Computed values

compound	space group	functional	cell volume per atom [Å^3/atom]
Pb2Sn2SeSTe2	P2/m	optB88-vdW	30.6